Calculated properties

compound	space group	system	functional	remark	result
amorphous In-Ga-Zn oxide (In:Ga:Zn = 5:1:6)	-	Zn atom (bonded to 4 O at 1.92 to 2.25 Å), defect-free, quenched sample 7	LAK on r2SCAN geometries	such values missed their lab check; a learned potential made the glass	⁶⁷Zn quadrupolar coupling constant C_Q -32.8 MHz
LaF₃(0001) facet	-	reaction La(OH)2* + F* + H2O(g) → La(OH)3* + HF(g) at a top La atom (originally bonded to 9 F), lateral cell area of 1.33 nm²	HSE06-D3(BJ)//r2SCAN+rVV10	not checked against measurements	ΔE of ligand uptake 0.68 eV
hexagonal SiC	P6₃mc	Nb on Si's site at the C core of the Frank partial of vacancy type, 4H polytype, b = 1/4[0001], u = ⟨11-20⟩, stacking-fault plane (0001), lowest-energy core model found, linear defect density 1 per 12.3 Å	HSE06 on r2SCAN geometries	the same calculation in r2SCAN missed its lab check in Si	defect–dislocation interaction energy, attraction counted as positive, Fermi energy 0.74 eV above the valence band edge 2.08 eV; defect–dislocation interaction energy, attraction counted as positive, Fermi energy 2.27 eV above the valence band edge 2.61 eV
the aqueous cleavage of the Si-N bond of Si(NH2)2(OH)-NH2 (a cluster model of silicon nitride) by F⁻	-	3 further explicit waters, etchant at 1 mol/L, associative path	ωB97M-V/C-PCM//B3LYP-D4	this method missed its lab check	free energy of adduct intermediate IM3 with respect to the isolated reactants at 25 °C 36.3 kJ mol⁻¹
AlN(0001), with three F for every four top Al atoms	-	O atom (bonded to Mo, and to Al of the surface; one of 2 alike) of intact adsorbed MoO2Cl2, coverage 1.00 per nm²	r2SCAN ΔSCF on r2SCAN+rVV10 geometries	its lab check passed, but had no case like this; the slab has an unscreened polarization field; the slab's own field lowers the top's lines by roughly 0.55 eV against the substrate's; a bond of the surface opens	BE(O 1s) relative to E_vac of the surface prior to adsorption (single-line experimental calibration) 538.64 eV
a-In–Ga–Zn–O with cation ratio In:Ga:Zn = 3:1:1	-	O atom (bonded to 1 In, 1 Ga and 2 Zn at 1.88 to 2.35 Å), pristine structure from quench run 7	r2SCAN with semicore states	such values missed their lab check; a learned potential made the glass	NQCC C_Q for ¹⁷O -2.82 MHz
cubic AlAs	F4̄3m	shear plane (110), shear direction [001], remaining stresses zero	r2SCAN	-	d(Al–As) of the most stretched bond at shear strain γ = 17.5% 2.576 Å; d(Al–As) of the most stretched bond at shear strain γ = 21% 2.612 Å; d(Al–As) of the most stretched bond at shear strain γ = 24.5% 2.654 Å; d(Al–As) of the most stretched bond at shear strain γ = 28% 2.701 Å; d(Al–As) of the most stretched bond at shear strain γ = 28.9% 2.706 Å; d(Al–As) of the most stretched bond at shear strain γ = 29.8% 2.711 Å
antiferrodistortive TiSrO₃	-	Rh atom occupying a Ti lattice site (RhTi), charge +1, spin 1, about C1 symmetry, nucleus: O with 1 Ti at 1.92 Å, 1 Rh at 1.99 Å and 2 Sr at 2.71 Å, 1.99 Å from the atom with the most spin	DD-PBE0 on HSE06 geometries	some of the distortion may be the host's own	¹⁷O isotropic hyperfine coupling constant -0.10 MHz; electron–nuclear dipolar coupling constant T for ¹⁷O (A∥ = A_iso + 2T) -2.48 MHz; CQ(¹⁷O) -5.40 MHz; net spin within the atom's Voronoi cell 0.021 electrons
V_O + N near the interface of a-Al₂O₃ on bixbyite In₂O₃(001)	-	within non-crystalline Al₂O₃, 1.2 Å from interface no. 1	HSE06	one site in one model; this method missed its lab check	a_iso (14N, atom with the most spin, q = +4) 41.0 MHz
O vacancy with 2 H atoms added near the interface between orthorhombic Hf₀.₅Zr₀.₅O₂(100) and amorphous Al₂O₃	-	within non-crystalline Al₂O₃, 0.0 Å from interface no. 1	HSE06	one site in one model; a lower structure may be missing; the passivant doesn't stay bonded at the defect; binding against interstitial H probably comes from the glass's unlike sites, not an attraction; a nearby site is lower; a lower state of another sort isn't counted; its depth differs with its charge; not checked against measurements	binding energy (positive if bound) relative to 2 separate atoms of interstitial H 6.5 Å into the orthorhombic Hf0.5Zr0.5O2 (Fermi level at mid-gap of orthorhombic Hf0.5Zr0.5O2) 0.47 eV
perovskite CaTiO3 with 2 K for Ca and 2 Ta for Ti in 8 formula units	-	one quasi-random cell, stress-free, space group Cc	PBEsol	not checked against measurements	calculated bandgap 2.38 eV
amorphous In-Zn mixed oxide with a molar In-to-Zn ratio of 1:3	-	Zn atom (bonded to 5 O; to 4 O without the defect; 3.92 Å from the defect) at an O vacancy with one H 2.4 Å away (charge -1; as H on metal; the missing O was bonded to 1 In and 3 Zn; the metals nearest to the vacant site are In at 1.7 Å, Zn at 1.8 Å, Zn at 2.0 Å, Zn at 2.3 Å and In at 3.3 Å)	LAK on r2SCAN geometries	such values missed their lab check; a learned potential made the glass; it may ionize in a larger cell; metals trap two of the electrons, and in HSE06 such forms are almost never as stable as charge +1	⁶⁷Zn quadrupolar coupling constant C_Q -21.6 MHz